Calculated properties

crystal & symmetry & theory & remark & enthalpy of formation [eV/atom] \\
\hline
NbCu & P4/mmm & LDA & - & 0.09 \\
Rb2TeI6 & Fm-3m & PBEsol & - & -0.98 \\
Sc$_2$PtAg & P4/mmm & RPA@r2SCAN & - & -0.77 \\
BaMgZn & P4/nmm & LDA & doubtful: it includes the strain energy of another functional's geometry & -0.11 \\
CuHg2GaS4 & I-4 & LDA & - & -0.51 \\
SrPtCu$_4$ & P$\bar{6}$m2 & PBEsol & - & -0.22 \\
Ba$_2$Cu$_2$HfS$_5$ & C2/m & PBEsol & - & -1.51 \\
LaW$_2$Si$_2$C & P4/mmm & HSE06 & - & -0.43 \\
Zr$_4$InC$_2$S & P$\bar{6}$m2 & r2SCAN & - & -1.24 \\
TaAu$_5$ & Cmmm & HSE06 & - & 0.09 \\
VCr2 & C2/m & r2SCAN+rVV10 & - & 0.08 \\
Cd$_2$Be$_3$STe$_4$ & R3m & PBEsol & - & -0.36 \\